Simulation summary

formula & space group & case & method & remark & result \\
\hline
Cl-loss channel forming HfOCl⁻ in DEA to gaseous HfOCl$_2$ & - & - & CCSD(T)//ωB97X-D3(BJ) & not checked against measurements & 0 K thermochemical limit for the reaction 2.82 eV \\
Si3N4 on GaN(1-100) & - & Si atom (bonded to 4 N at 1.70 to 1.79 Å; 0.9 Å into the amorphous Si3N4 from the interface) in a stack & HSE06 ΔSCF & atoms' shifts narrowly missed their lab check; one small model of the interface; the frozen core made Si's shifts 12% too large in test molecules & Si 2p chemical shift from the average binding energy in the bulk-like region of the amorphous Si$_3$N$_4$ -0.22 eV \\
amorphous InGaZnO_x (In/Ga/Zn molar ratio 2/1/1) & - & O atom (bonded to 3 In and 1 Ga; 3.69 Å from the defect) at interstitial H (charge +1; as a hydroxyl; nearest metals Ga at 2.5 Å, In at 2.7 Å, In at 3.0 Å, In at 3.3 Å and Zn at 3.5 Å) & HSE06 on r2SCAN geometries & such values missed their lab check; a learned potential made the glass & ¹⁷O quadrupolar coupling constant C_Q -3.13 MHz \\
[NbO(C$_2$O$_4$)(OH)(H$_2$O)$_2$] species in an aqueous medium & - & octahedral, singlet, ligand bound by 2 carboxyl O; ligand, in any protonation state: oxalate & ωB97M-V/SMD//B3LYP-D4 with 12 explicit outer waters & - & net intrinsic atomic orbital charge of the outer-sphere water molecules 0.30 e \\
gas-phase ion-pair formation e⁻ + GeMe3(OMe) → GeMe2(OMe)⁺ + CH3⁻ + e⁻ & - & - & PBE0-D3(BJ)//ωB97X-D3(BJ) & not checked against measurements & 0 K thermochemical limit for the reaction 9.70 eV \\
a Si dangling bond (backed by one Ge, one O and one Si) near the interface of SiO2 on Si0.5Ge0.5(001) strained to Si & - & 0.7 Å into the Si0.5Ge0.5 from interface 2 & TASK & one site in one model; one charge is only metastable; the same calculation in HSE06 failed its lab check on Si and SiC & (+1/0) charge transition level above the VBM of Si$_{0.5}$Ge$_{0.5}$ -0.09 eV; (0/-1) charge transition level above the VBM of Si$_{0.5}$Ge$_{0.5}$ 0.89 eV \\
reaction Hf(CH3NCH2)(N(CH3)2)* → Hf(N(CH3)2)* + CH3NCH2* on Si-terminated HfSi(210) (axes b < c < a) & - & - & RPBE//rev-vdW-DF2 & the top lies below the separated reactants or products & reaction barrier measured from the adsorbed reactant 1.42 eV \\
W & Im-3m, no. 229 & under [211] uniaxial tensile stress & DFT (r2SCAN) & - & transverse strain along [01-1] at 1% tensile strain -0.3 %; transverse strain along [01-1] at 2.5% tensile strain -0.7 %; transverse strain along [01-1] at 5% tensile strain -1.5 %; transverse strain along [01-1] at 7.5% tensile strain -2.4 %; transverse strain along [01-1] at 10% tensile strain -3.4 %; transverse strain along [01-1] at 12.5% tensile strain -4.3 % \\
organosilicate glass (SiCOH) with CH3/Si = 1 (Si$_{22}$C$_{22}$O$_{33}$H$_{66}$ model) & - & reaction Si-CH3 + HCl → Si-Cl + CH4 of one molecule with one Si-CH3 bond, attack on Si bonded to 2 O and 2 C, cleaving one 1.85 Å bond to C that carries 3 H and 1 Si, at 110°, 111° and 112° to that bond, site chosen for low product energy & rev-vdW-DF2 on r2SCAN+rVV10 geometries & the same calculation in r2SCAN+rVV10 missed its lab check on reaction energies; the glass is a bond-switching model & E$_{products}$ − E$_{reactants}$ (free molecule and empty glass as reactants, byproduct removed to the gas phase) -1.18 eV \\
low-density amorphous InGaZnO$_4$ (5.53 g/cm³) & - & O atom (bonded to 1 Ga and 2 Zn at 1.86 to 1.95 Å), melt-quench model no. 5, without defects & HSE06 on r2SCAN geometries & such values missed their lab check; a learned potential made the glass & ¹⁷O quadrupolar coupling constant C_Q 3.59 MHz \\
CaZn2Al2 & I4/mmm & (101) top surface, current along [010], single crystal with fully diffuse surfaces & r2SCAN + a Boltzmann size-effect model & not checked against measurements; its bulk resistivity comes from a calculation that missed its lab check & 295 K resistivity of a 5 nm-thick film 20.1 μΩ·cm; 295 K resistivity of a 10 nm-thick film 14.2 μΩ·cm; 295 K resistivity of a 20 nm-thick film 11.0 μΩ·cm \\
ScAl$_7$N$_8$ & Cm, no. 8 & Si$_\text{Sc}$ defect, ordered structure, atoms exchanged with the bulk elements & r2SCAN with HSE06 band edges & not checked against measurements & defect formation energy at mid-gap 0.00 eV; most stable charge state with the Fermi level at midgap 1 e \\
a-SiC:H with 42 at.% H (modeled as Si$_{40}$C$_{44}$H$_{60}$) & - & reaction Si-CH3 + HCl → Si-Cl + CH4 of one molecule with one Si-CH3 bond, at one 1.88 Å bond picked for a low transition state and as typical, with the attacked Si bonded to 4 C, and the leaving C to 3 H and 1 Si at angles of 106°, 108° and 120° to the bond & rev-vdW-DF2 on r2SCAN+rVV10 geometries & barely checked against measurements; the glass is a bond-switching model; probably about 0.2 eV too low, to judge by coupled cluster on molecules; a higher saddle may lie on the way & energy of the transition state with respect to the separated reactants (free molecule and glass) 1.14 eV; energy barrier relative to the most stable pre-reaction complex at the bond 0.80 eV \\
the reaction CH4* → CH3* + H* on Si-terminated hexagonal MoSi2(10-11) & - & - & harmonic transition-state theory on rev-vdW-DF2 & this method missed its lab check on barriers & log10 k$_{fwd}$ (s⁻¹) at 200 °C -4.1; log10 k$_{fwd}$ (s⁻¹) at 300 °C -1.7; log10 k$_{fwd}$ (s⁻¹) at 400 °C 0.0; log10 of the reverse reaction rate per site in s⁻¹ at unit coverages and 300 °C -2.3; log10 of the fraction of gas-phase collisions with the surface that lead to reaction at 300 °C -13.0 \\
gaseous ZnEt2(AsH3) & - & name: (arsine)diethylzinc & ωB97M-V//ωB97X-D3(BJ) & - & energy change of the cation on relaxation from the neutral geometry -0.75 eV \\
antipolar orthorhombic Pbca Hf$_{0.5}$Zr$_{0.5}$O$_2$ with a silicon cation fraction of 6.25% & - & on a (001) polar-phase template at -3% epitaxial strain, in its own energetically favored orientation, one Hf$_{15}$Zr$_{15}$Si$_2$O$_{64}$ quasirandom configuration & r2SCAN+rVV10 & - & effective coordination of Si atoms 4.7; average bond length l$_{av}$ of Si 1.758 angstrom; effective coordination of Hf atoms 6.7; average bond length l$_{av}$ of Hf 2.127 angstrom; effective coordination of Zr atoms 6.7; average bond length l$_{av}$ of Zr 2.139 angstrom \\